Calculated properties

[DD-r²SCANH with spin-orbit coupling] Zn2SiO4-III in Pnma: excess of the smallest direct bandgap over the fundamental bandgap at the DD-r2SCANH level = 0.00 eV
[DD-r²SCANH with spin-orbit coupling] O6 Sn1 Ti2 in P4_2/mnm: excess of the smallest direct bandgap over the fundamental bandgap at the DD-r2SCANH level = 0.00 eV
[DD-r²SCANH with spin-orbit coupling] B2 Ga1 Lu1 O6 in R-3: excess of the smallest direct bandgap over the fundamental bandgap at the DD-r2SCANH level = 0.18 eV
[DD-r²SCANH] MgBeSi2P4 in I-4: excess of the smallest direct bandgap over the fundamental bandgap at the DD-r2SCANH level = 0.00 eV
[DD-r²SCANH with spin-orbit coupling] ordered AlAs0.5P0.5 in P-4m2: excess of the smallest direct bandgap over the fundamental bandgap at the DD-r2SCANH level = 0.23 eV
[DD-r²SCANH with spin-orbit coupling] ordered AgInSe1.5S0.5 in C2: excess of the smallest direct bandgap over the fundamental bandgap at the DD-r2SCANH level = 0.00 eV
[DD-r²SCANH with spin-orbit coupling] O6 Sb1 Ti1 Y1 in P312: excess of the smallest direct bandgap over the fundamental bandgap at the DD-r2SCANH level = 0.15 eV
[DD-r²SCANH with spin-orbit coupling] Ba1 Ca2 O3 in P-3m1: excess of the smallest direct bandgap over the fundamental bandgap at the DD-r2SCANH level = 0.21 eV
[DD-r²SCANH with spin-orbit coupling] Bi1 O7 Y3 in Cmcm: excess of the smallest direct bandgap over the fundamental bandgap at the DD-r2SCANH level = 0.23 eV
[DD-r²SCANH with spin-orbit coupling] Ag1 Ga1 Mg1 Te3 in Cm: excess of the smallest direct bandgap over the fundamental bandgap at the DD-r2SCANH level = 0.00 eV
[DD-r²SCANH with spin-orbit coupling] Ag2 Ge1 S4 Zn1 in I-42m: excess of the smallest direct bandgap over the fundamental bandgap at the DD-r2SCANH level = 0.00 eV
[DD-r²SCANH with spin-orbit coupling] Ge1 Pt1 S1 in Pca2_1: excess of the smallest direct bandgap over the fundamental bandgap at the DD-r2SCANH level = 0.54 eV
[DD-r²SCANH with spin-orbit coupling] Cl4 I3 Nb3 Se1 in P3m1: excess of the smallest direct bandgap over the fundamental bandgap at the DD-r2SCANH level = 0.05 eV
[DD-r²SCANH with spin-orbit coupling] Ge1 O8 Zr3 in I-42m: excess of the smallest direct bandgap over the fundamental bandgap at the DD-r2SCANH level = 0.19 eV
[DD-r²SCANH with spin-orbit coupling] Be3 Te4 Zn1 in R3m: excess of the smallest direct bandgap over the fundamental bandgap at the DD-r2SCANH level = 0.87 eV
[DD-r²SCANH with spin-orbit coupling] As1 N9 in P2_1/c: excess of the smallest direct bandgap over the fundamental bandgap at the DD-r2SCANH level = 0.05 eV
[DD-r²SCANH with spin-orbit coupling] orthorhombic barium metagermanate: excess of the smallest direct bandgap over the fundamental bandgap at the DD-r2SCANH level = 0.05 eV
[DD-r²SCANH with spin-orbit coupling] Ba3 O9 Sb2 Sr1 in P6_3/m: excess of the smallest direct bandgap over the fundamental bandgap at the DD-r2SCANH level = 0.14 eV
[DD-r²SCANH with spin-orbit coupling] Cu2 In2 S5 Zn1 in Cm: excess of the smallest direct bandgap over the fundamental bandgap at the DD-r2SCANH level = 0.00 eV
[DD-r²SCANH with spin-orbit coupling] ZnBe2Te3 in Cc: excess of the smallest direct bandgap over the fundamental bandgap at the DD-r2SCANH level = 0.45 eV
[DD-r²SCANH with spin-orbit coupling] Be1 Na2 S4 Sn1 in I-4: excess of the smallest direct bandgap over the fundamental bandgap at the DD-r2SCANH level = 0.00 eV
[DD-r²SCANH with spin-orbit coupling] Cu1 Pd1 Rb1 S5 in P2_1/m: excess of the smallest direct bandgap over the fundamental bandgap at the DD-r2SCANH level = 0.05 eV
[DD-r²SCANH with spin-orbit coupling] CdZnTe2 in I-42d: excess of the smallest direct bandgap over the fundamental bandgap at the DD-r2SCANH level = 0.00 eV
[DD-r²SCANH with spin-orbit coupling] Cu1 Lu1 S2 in P3m1: excess of the smallest direct bandgap over the fundamental bandgap at the DD-r2SCANH level = 0.63 eV
[DD-r²SCANH with spin-orbit coupling] ordered CuIn0.5Ga0.5S2 in I-4: excess of the smallest direct bandgap over the fundamental bandgap at the DD-r2SCANH level = 0.00 eV
[DD-r²SCANH with spin-orbit coupling] Ca2 Cl1 Nb1 O4 in Pbcm: excess of the smallest direct bandgap over the fundamental bandgap at the DD-r2SCANH level = 0.00 eV
[DD-r²SCANH with spin-orbit coupling] ordered ZnSe0.8S0.2 in R3m: excess of the smallest direct bandgap over the fundamental bandgap at the DD-r2SCANH level = 0.00 eV
[DD-r²SCANH with spin-orbit coupling] tetragonal barium metatitanate in P4mm: excess of the smallest direct bandgap over the fundamental bandgap at the DD-r2SCANH level = 0.47 eV
[DD-r²SCANH with spin-orbit coupling] BaSn3S4 in Cm: excess of the smallest direct bandgap over the fundamental bandgap at the DD-r2SCANH level = 0.03 eV
[DD-r²SCANH with spin-orbit coupling] Cu2 K1 Nb1 Se4 in Ama2: excess of the smallest direct bandgap over the fundamental bandgap at the DD-r2SCANH level = 0.00 eV
[DD-r²SCANH with spin-orbit coupling] O6 Pb1 Ti2 in Pbcn: excess of the smallest direct bandgap over the fundamental bandgap at the DD-r2SCANH level = 0.09 eV
[DD-r²SCANH with spin-orbit coupling] LiTa3O8 in P21/c: excess of the smallest direct bandgap over the fundamental bandgap at the DD-r2SCANH level = 0.07 eV